Computed values

amorphous InGaZnO4, O atom (bonded to 1 In, 1 Ga and 2 Zn at 1.84 to 2.29 Å), defect-free, quenched sample 7 by r2SCAN with semicore states (remark: such values missed their lab check; a learned potential made the glass) → electric quadrupole coupling constant C_Q of the O-17 nucleus -2.62 MHz
the gas-phase reaction HfCpCl3 + HOSiH2OSiH2OH → Hf(OSiH2OSiH2OH)Cl3 + CpH, second reactant: a molecular model of a pair of neighbouring silanols; surface modeled: silica by ωB97X-D3(BJ) (remark: another of the model's groups binds in the highest saddle, which may lie too low) → entropy of the singlet transition state relative to the separated reactants at 298 K and 1 bar -228.3 J/(mol K), ZPE contribution to ΔH‡ relative to the separated reactants on the singlet surface -9.4 kJ/mol
amorphous Al2O3 with 7.2 F per nm², Cl atom (bonded to Ta; Cl-Ta 2.26 Å; one of 2 alike) of intact adsorbed TaCl5, coverage 0.90 per nm² by r2SCAN ΔSCF on r2SCAN+rVV10 geometries (remark: its lab check passed, but had no case like this; one small patch, and a learned potential made the glass; the surface is metastable, as it has a lower form; a bond of the surface opens) → Cl 2p3/2 XPS peak position on a binding-energy scale zeroed at the adsorbate-free surface's vacuum level and calibrated with one measured line 205.62 eV
Ni in the symmetric tilt Σ3(111)/[1-10] GB of fcc Cu, one impurity atom per 0.66 nm² by GGA-PBEsol (remark: the same calculation in r2SCAN missed its lab check) → energy change on moving the solute from a substitutional site in bulk Cu to the most stable segregation site 0.01 eV